crystal & space group & system & theory & result \\
\hline
rhombohedral Cr4GeSe8 & R-3m, No. 166 & point defect Pb_{Cr} (site 2 of 2), substituted fraction x = 1/8 & r²SCAN & DOS within ~0.4 eV of EF 0.459 states/eV per atom; spin polarization near the Fermi level 49.81 %; total magnetic moment per cell 18.22 μ_B; maximum local spin moment 3.158 μ_B \\
Sc3Co8Sn & P3m1 & - & r²SCAN & DOS within ~0.4 eV of EF 0.858 states/eV per atom; spin polarization near the Fermi level -56.88 %; maximum local spin moment 1.818 μ_B \\
tetragonal Sn2Rh & I4/mcm, No. 140 & - & rev-vdW-DF2 & DOS within ~0.4 eV of EF 0.391 states/eV per atom \\
tetragonal Hf2Ge & I4/mcm, No. 140 & - & r2SCAN+SOC & DOS within ~0.4 eV of EF 0.376 states/eV per atom \\
rhombohedral SnLa6O12 & R-3, No. 148 & point defect V_{O}^{0} (next to 1 Sn), 38 atoms per supercell & GGA-PBEsol & DOS within ~0.4 eV of EF 0.852 states/eV per atom \\
Hf3Ti2Sb3 & P63/mcm & Nb substituting for Ti, 25% Nb & HSEsol & DOS within ~0.4 eV of EF 0.621 states/eV per atom \\
triclinic Pd4Pt2GeSi2 & P1, No. 1 & point defect Cu_{Pt} (3-fold site), substituted fraction x = 1/6 & HSE & DOS within ~0.4 eV of EF 0.132 states/eV per atom \\
tetragonal Ga2CuSc2 & P4/mbm, No. 127 & point defect V_{Cu}^{0}, 30 atoms per supercell & HSE & DOS within ~0.4 eV of EF 0.483 states/eV per atom \\
orthorhombic ordered Hf0.5Zr0.5TaSn & Fmm2, No. 42 & - & r2SCAN+D3(BJ)-ATM & DOS within ~0.4 eV of EF 0.495 states/eV per atom \\
tetragonal GaPd7As2Te2 & I4/mmm, No. 139 & point defect I_{Te}, substituted fraction x = 1/4 & r2SCAN-L & DOS within ~0.4 eV of EF 0.387 states/eV per atom \\
BaAg4Zn & P-6m2 & - & optPBE-vdW & DOS within ~0.4 eV of EF 0.426 states/eV per atom \\
trigonal ordered Ta1.5Nb0.5IrAl3 & P3m1, No. 156 & - & BEEF-vdW & DOS within ~0.4 eV of EF 0.550 states/eV per atom; excess enthalpy over a mechanical mixture of P63/mmc Ta2IrAl3 and P63/mmc Nb2IrAl3 0.754 meV/atom \\
tetragonal In3Sc2La & P4/mmm, No. 123 & point defect Ta_{Sc}, substituted fraction x = 1/8 & r²SCAN & DOS within ~0.4 eV of EF 0.813 states/eV per atom \\
hexagonal Cu2Nb & P6_3/mmc, No. 194 & point defect Cu_{Nb}^{0}, 36 atoms per supercell & HSE & DOS within ~0.4 eV of EF 0.752 states/eV per atom \\
RuPt9Pd2 & P4/mmm & Au substituting for Pt (site 1 of 4), 1 in 18 & r2SCAN+D3(BJ)+SOC & DOS within ~0.4 eV of EF 1.264 states/eV per atom \\
TaNb3AsP3 & Cm & neutral As-on-Nb antisite (site 1 of 6), 32-atom cell & HISS & DOS within ~0.4 eV of EF 0.234 states/eV per atom \\